Simulation summary

We ran SevenNet-0 (machine-learned potential) on Y2GdScS6 (yttrium gadolinium scandium sulfide) [C2/m] (remark: without LO-TO splitting) and found that its highest zone-center phonon is 305 cm-1. When K2ScTlI6 (potassium scandium thallium iodide) [R3] is calculated with PET-MAD-S 1.6+D3(BJ) (machine-learned potential), the shear modulus (Hill average) is 4.67 GPa, the Young's modulus (Hill average) is 12.41 GPa, the elastic constant C11 is 20.08 GPa, the elastic constant C12 is 11.75 GPa, the elastic constant C13 is 9.20 GPa and the elastic constant C33 is 13.06 GPa. When Sr2CN2H2 [P-3m1] is calculated with HSE, the electron effective mass is 0.83 m_e. We ran HSE on the Sc-Cu-Ga compound ScCuGa2 [Cmcm] and found that its computed band gap is 0.00 eV.